Simulation summary

At the r²SCAN+D3(BJ)-ATM level, LaHfNbO₆ (space group P3̄1c) (remark: doubtful) shows an effective mass of electrons of 3.21 m₀. According to DFT-PBEsol, Rb₂KI₃ (space group P3̄m1) has an effective mass of electrons of 0.32 m₀. At the DFT-PBEsol level, FrRuF₆ (space group R3̄) (remark: doubtful) shows an effective mass of electrons of 5.22 m₀. According to DFT-PBEsol, ScSn₂TaO₆ (space group Amm2) has an effective mass of electrons of 0.36 m₀. At the DFT-PBEsol level, CaSeO4 (space group Pmn21) shows an effective mass of electrons of 0.60 m₀. According to WC, CsRbK2I4 (space group P2/m) has an effective mass of electrons of 0.32 m₀. At the TASK level, NaLiSO4 (space group I-4) shows an effective mass of electrons of 0.67 m₀. According to DFT-PBEsol, TlHHfF6 (space group P1) (remark: doubtful) has an effective mass of electrons of 0.76 m₀. At the r²SCAN+rVV10 level, Sb2Se3S (space group Cm) shows an effective mass of electrons of 0.27 m₀. According to DFT-HSE06, LiN₃ (space group I4/mcm) has an effective mass of electrons of 0.95 m₀. At the DFT-PBEsol level, Mg₂ZrO₄ (space group C2/m) shows an effective mass of electrons of 0.73 m₀. According to r²SCAN+rVV10, CaZn₇S₅Se₃ (space group P3m1) has an effective mass of electrons of 0.21 m₀. According to r²SCAN+rVV10, CsHSe (space group Pm) has an effective mass of electrons of 0.42 m₀. According to OFR2, NaAlS₂ (space group I4̄m2) has an effective mass of electrons of 0.28 m₀. At the r²SCAN+SOC level, Ga₂AlBAs₄ (space group R3m) (remark: doubtful: the gap is so narrow that the bands may be inverted) shows an effective mass of electrons of 0.10 m₀. According to DFT-PBEsol, InGa₂AlSbP₃ (space group Pm) has an effective mass of electrons of 0.12 m₀. According to LAK, GaAl₃Sb₃As (space group R3m) has an effective mass of electrons of 0.09 m₀. According to SOGGA11, Li2AlGaSe4 (space group I-4) has an effective mass of electrons of 0.82 m₀. At the DFT-r2SCAN level, Pb₂ClF₅ (space group I4mm) shows an effective mass of electrons of 0.54 m₀. According to TPSS, RbNaMg₂As₂ (space group P4mm) has an effective mass of electrons of 0.14 m₀. At the mTASK level, GaAl2As3 (space group C2221) (remark: doubtful) shows an effective mass of electrons of 0.33 m₀. According to DFT-r2SCAN, Cd₂HgZn₃S₆ (space group P3m1) has an effective mass of electrons of 0.16 m₀. According to DFT-PBEsol, Cu₂NiSiO₄ (space group P2/m) has an effective mass of electrons of 1.71 m₀. At the DFT-r2SCAN level, Cu₂ZnSiSe₂Te₂ (space group Fmm2) shows an effective mass of electrons of 0.23 m₀. At the MN15-L level, Rb₂SrOsO₆ (space group Fm3̄m) shows an effective mass of electrons of 0.80 m₀. According to r²SCAN+D3(BJ)-ATM, TeSe₃O (space group P1) has an effective mass of electrons of 1.12 m₀. At the LMBJ level, Ca₂AgInTe₄ (space group I4̄2m) shows an effective mass of electrons of 0.32 m₀. According to vdW-DF2, KTlIn2Cl4 (space group P2/m) (remark: doubtful) has an effective mass of electrons of 0.45 m₀. At the DFT-PBEsol level, Ba₂MgSe₂Cl₂ (space group I4/mmm) (remark: doubtful) shows an effective mass of electrons of 0.67 m₀. At the r²SCAN+D3(BJ) level, RaAlInBr6 (space group R3) shows an effective mass of electrons of 1.12 m₀. According to rev-vdW-DF2, RbMgCuSe2 (space group Cmme) has an effective mass of electrons of 0.34 m₀. At the GAM level, MgPtO3 (space group Cmcm) shows an effective mass of electrons of 1.38 m₀.